LAK on r²SCAN geometries gives an O atom (bonded to 3 In; 2.65 Å from the defect) at an O vacancy (charge +2; the missing O was bonded to 3 In and 1 Ga; nearest metals Ga at 1.9 Å, In at 2.3 Å, In at 2.5 Å, In at 2.5 Å and In at 3.4 Å) in In-Ga-O in the amorphous phase (In:Ga at. ratio 3:1) (remark: such values missed their lab check; a learned potential made the glass; includes a lasting rearrangement of the glass) a C_Q(¹⁷O) of 4.69 MHz. HSE06 on r²SCAN geometries gives an O atom (bonded to 2 In and 1 Ga; 2.94 Å from the defect) at an O vacancy (charge +2; the missing O was bonded to 2 Ga and 1 Zn; nearest metals Zn at 1.7 Å, Ga at 2.6 Å, Ga at 2.8 Å, Ga at 3.6 Å and Ga at 3.7 Å) in low-density non-crystalline InGaZnO4 (mass density 5.24 g/cm³) (remark: such values missed their lab check; a learned potential made the glass; includes a lasting rearrangement of the glass) a C_Q(¹⁷O) of 3.54 MHz.